First-principles data

Task: estimate the hybrid DFT (HSE06) result for ordered SrPb2O2Br0.5Cl1.5 in P1 ((001) in-plane biaxial strain of -3%).
Answer: computed Eg^dir 3.229 eV

Task: estimate the RS-DDH result for C26H10F4S4 in P21/c (at 1 gigapascals).
Answer: computed Eg^dir 3.396 eV

Q: What does HSE06+D3 give for ordered In0.25Ga0.75TlSe2 in P3m1?
A: The computed Eg^dir is 0.536 eV.

Task: estimate the M11 result for YClAt2 in R3m.
Answer: computed Eg^dir 7.441 eV